| formula | symmetry | functional | average volume per atom [Å³ per atom] |
|---|---|---|---|
| Cr5Ge | Cmmm | r²SCAN | 11.6 |